GGA-PBEsol gives Al2PAs [P3m1] (-2.4% uniaxial strain along [0001], other dimensions held) an average nearest-neighbor distance ⟨dNN⟩ of 2.372 Å, a shortest As–neighbor distance in the first coordination shell of 2.417 Å and a longest As–X distance (X = first-shell neighbor) of 2.430 Å.

GGA-PBEsol predicts that InAlO3 [Cm] (keeping the GaAlO3 lattice) has an average nearest-neighbor distance ⟨dNN⟩ of 1.845 Å and a mean first-shell distance at the In site of 2.046 Å.

GGA-PBEsol gives a 2D form of TaSe2 (tantalum diselenide) (keeping the TaS2 lattice) an average nearest-neighbor distance ⟨dNN⟩ of 2.571 Å, a vertical distance between the top and bottom atoms of 3.412 Å and a mean distance between the selenium site and the 3 closest atoms of 2.571 Å.

r²SCAN predicts that Nb3Al [Pm-3n] (on the lattice of Nb3Pb) has an average nearest-neighbor distance ⟨dNN⟩ of 2.754 Å and a mean distance between the aluminum site and the 12 closest atoms of 2.991 Å.

GGA-PBEsol predicts that PdInSn [Amm2] (on the lattice of CuInSn) has an average nearest-neighbor distance ⟨dNN⟩ of 2.829 Å and a mean distance between the palladium site and the 12 closest atoms of 2.936 Å.

GGA-PBE predicts that Pb2SnO4 [P42/mbc] (+2.4% biaxial strain in the (100) plane, other dimensions held) has an average nearest-neighbor distance ⟨dNN⟩ of 2.155 Å, a shortest Sn–neighbor distance in the first coordination shell of 2.088 Å and a longest Sn–X distance (X = first-shell neighbor) of 2.161 Å.

GGA-PBEsol gives Ba2ZrHfO6 [Fm-3m] (keeping the Ba2ZrTiO6 lattice) an average nearest-neighbor distance ⟨dNN⟩ of 2.201 Å and a mean distance between the hafnium site and the 6 closest atoms of 2.030 Å.

GGA-PBEsol gives TaC (tantalum monocarbide) [Fm-3m] (keeping the PaC lattice) an average nearest-neighbor distance ⟨dNN⟩ of 2.515 Å and a mean distance between the tantalum site and the 6 closest atoms of 2.515 Å.

GGA-PBE gives Os2BSb [P2_1] (keeping the Fe2BSb lattice) an average nearest-neighbor distance ⟨dNN⟩ of 2.239 Å and a mean first-shell distance at the Os site of 2.153 Å.

GGA-PBEsol predicts that PdGe (palladium monogermanide) [P6_3mc] (keeping the PbGe lattice) has an average nearest-neighbor distance ⟨dNN⟩ of 2.724 Å and a mean distance between the palladium site and the 4 closest atoms of 2.735 Å.

GGA-PBE gives a 2D form of HfZrS2Se2 (ε_biax = +2% in plane) an average nearest-neighbor distance ⟨dNN⟩ of 2.613 Å, a vertical distance between the top and bottom atoms of 2.962 Å, a shortest Se–neighbor distance in the first coordination shell of 2.702 Å and a longest Se–X distance (X = first-shell neighbor) of 2.730 Å.

GGA-PBE gives PtCu2NiSi4 [Pm] (keeping the PtPd2NiSi4 lattice) an average nearest-neighbor distance ⟨dNN⟩ of 2.393 Å and a mean distance between the copper site and the 10 closest atoms of 2.639 Å.

GGA-PBE predicts that Ga2B2N3Sb [Amm2] (keeping the Al2B2N3Sb lattice) has an average nearest-neighbor distance ⟨dNN⟩ of 1.678 Å and a mean distance between the gallium site and the 2 closest atoms of 1.877 Å.

GGA-PBE predicts that a 2D form of CdInAlSe4 has an average nearest-neighbor distance ⟨dNN⟩ of 2.532 Å, a vertical distance between the top and bottom atoms of 10.09 Å, an a-axis lattice constant of 4.082 Å and a mean first-shell distance at the Se site of 2.627 Å.

GGA-PBEsol gives ordered Si0.5Ge0.5 [P6_3mc] (keeping the SiSn lattice) an average nearest-neighbor distance ⟨dNN⟩ of 2.588 Å and a mean distance between the germanium site and the 4 closest atoms of 2.594 Å.

GGA-PBE predicts that ordered Sn0.125Ge0.875 [Cm] (+4.5% shear deformation between [010] and [100]) has an average nearest-neighbor distance ⟨dNN⟩ of 2.511 Å, a shortest Ge–neighbor distance in the first coordination shell of 2.473 Å and a longest Ge–X distance (X = first-shell neighbor) of 2.668 Å.

GGA-PBEsol predicts that a 2D form of WS2 (tungsten disulphide) (ε_biax = +2% in plane) has an average nearest-neighbor distance ⟨dNN⟩ of 2.413 Å, a vertical distance between the top and bottom atoms of 3.092 Å, a shortest S–neighbor distance in the first coordination shell of 2.413 Å and a longest S–X distance (X = first-shell neighbor) of 2.413 Å.

GGA-PBE gives A15 V3Pt [Pm-3n] (+3% uniaxial strain along [001], other dimensions held) an average nearest-neighbor distance ⟨dNN⟩ of 2.484 Å, a shortest V–neighbor distance in the first coordination shell of 2.382 Å and a longest V–X distance (X = first-shell neighbor) of 3.014 Å.

GGA-PBE gives ordered Zr0.5Ti0.5N [P4/mmm] (+3% strain along the [001] axis, no transverse cell relaxation) an average nearest-neighbor distance ⟨dNN⟩ of 2.228 Å, a shortest Ti–neighbor distance in the first coordination shell of 2.228 Å and a longest Ti–X distance (X = first-shell neighbor) of 2.286 Å.

GGA-PBEsol gives ordered Hf0.5Ti0.5O2 [C2] (+2% biaxial strain in (001), no Poisson relaxation) an average nearest-neighbor distance ⟨dNN⟩ of 1.932 Å, a shortest Ti–neighbor distance in the first coordination shell of 1.863 Å and a longest Ti–X distance (X = first-shell neighbor) of 2.173 Å.

GGA-PBEsol gives La2ScAlO6 [Fm-3m] (keeping the La2FeAlO6 lattice) an average nearest-neighbor distance ⟨dNN⟩ of 1.995 Å and a mean distance between the scandium site and the 6 closest atoms of 1.963 Å.

r²SCAN predicts that Zr3N2 [R-3c] (-1.5% biaxial strain in the (10-10) plane, other dimensions held) has an average nearest-neighbor distance ⟨dNN⟩ of 2.233 Å, a shortest Zr–neighbor distance in the first coordination shell of 2.230 Å and a longest Zr–X distance (X = first-shell neighbor) of 2.293 Å.

GGA-PBE gives a 2D form of InSbSe2Te an average nearest-neighbor distance ⟨dNN⟩ of 2.839 Å, a vertical distance between the top and bottom atoms of 6.872 Å, an a-axis lattice constant of 4.137 Å and a mean distance between the indium site and the 3 closest atoms of 2.715 Å.

GGA-PBE predicts that IrPdSi2 [Pmc21] (on the lattice of IrNiSi2) has an average nearest-neighbor distance ⟨dNN⟩ of 2.378 Å and a mean distance between the palladium site and the 10 closest atoms of 2.598 Å.

GGA-PBEsol predicts that Ba2SbNbS6 [P-3m1] (keeping the Ba2SbNbSe6 lattice) has an average nearest-neighbor distance ⟨dNN⟩ of 2.649 Å and a mean distance between the sulfur site and the 2 closest atoms of 2.589 Å.

GGA-PBEsol gives a 2D form of ZrS2 (zirconium(IV) sulfide) (ε_biax = +2% in plane) an average nearest-neighbor distance ⟨dNN⟩ of 2.565 Å, a vertical distance between the top and bottom atoms of 2.829 Å, a shortest S–neighbor distance in the first coordination shell of 2.565 Å and a longest S–X distance (X = first-shell neighbor) of 2.565 Å.

r²SCAN predicts that C40 niobium disilicide (-3.6% biaxial strain in (0001), no Poisson relaxation) has an average nearest-neighbor distance ⟨dNN⟩ of 2.552 Å, a shortest Si–neighbor distance in the first coordination shell of 2.538 Å and a longest Si–X distance (X = first-shell neighbor) of 3.254 Å.

LDA predicts that a 2D form of SnSSe has an average nearest-neighbor distance ⟨dNN⟩ of 2.603 Å, a vertical distance between the top and bottom atoms of 3.044 Å, an a-axis lattice constant of 3.687 Å and a mean distance between the tin site and the 6 closest atoms of 2.618 Å.

GGA-PBE gives cubic LaAlO3 [Pm-3m] (+3.38% shear strain between [001] and [110]) an average nearest-neighbor distance ⟨dNN⟩ of 2.058 Å, a shortest O–neighbor distance in the first coordination shell of 1.906 Å and a longest O–X distance (X = first-shell neighbor) of 1.907 Å.

GGA-PBEsol gives Ga2AsSb [P-4m2] (on the lattice of In2AsSb) an average nearest-neighbor distance ⟨dNN⟩ of 2.698 Å and a mean distance between the gallium site and the 4 closest atoms of 2.725 Å.

GGA-PBE gives cubic perovskite lanthanum titanium trioxide (keeping the InTiO3 lattice) an average nearest-neighbor distance ⟨dNN⟩ of 2.122 Å and a mean distance between the lanthanum site and the 12 closest atoms of 2.771 Å.

GGA-PBE gives Ca2CdGeO5 [Pmm2] (+3% shear deformation between [100] and [001]) an average nearest-neighbor distance ⟨dNN⟩ of 1.991 Å, a shortest Cd–neighbor distance in the first coordination shell of 2.103 Å and a longest Cd–X distance (X = first-shell neighbor) of 2.170 Å.